With r²SCAN, we obtain for W6PtRh (space group P4/mmm) (-2% uniaxial strain along [001]) an average DOS within approximately ±0.2 eV of the Fermi level of 0.848 states/eV per atom, a total energy per atom referenced to zero strain of 2.798 meV atom⁻¹ and a σ_uniaxial (tensile > 0) of -2.471 GPa. With SCAN, we obtain for tetragonal TiCaO3 perovskite (uniaxial strain ε = -0.75% along [001]) a harmonic average of the effective mass of holes over crystal directions of 1.889 m_e, a total energy per atom referenced to zero strain of 0.820 meV atom⁻¹ and a σ_uniaxial (tensile > 0) of -2.696 GPa. With WC, we obtain for CoSc2Mg (space group P4/mmm, tetragonal) a formation energy from the elements of -0.24 eV/atom. With PBEsol, we obtain for Sr2OTe (space group P4/nmm, tetragonal) a theoretical band gap of 1.85 eV. With PET-OMAD-S (machine-learned potential), we obtain for WTiSn2Te8 (space group C2/m) (remark: without LO-TO splitting) a highest Γ-point phonon frequency of 244 cm⁻¹. With LDA, we obtain for Ga2Al (space group I4/mmm, tetragonal) an average DOS within approximately ±0.2 eV of the Fermi level of 0.383 states/eV per atom and a ⟨v_F⟩ of 12.44 10⁵ m/s. With PET-OMAD-S (machine-learned potential), we obtain for SnZnNa2SSe3 (space group Cm, monoclinic) a formation energy from the elements of -0.72 eV/atom. Calculations on Ga2RhO6 (space group Pnnm, orthorhombic) with LDA yield an average DOS within approximately ±0.4 eV of the Fermi level of 0.563 states/eV per atom.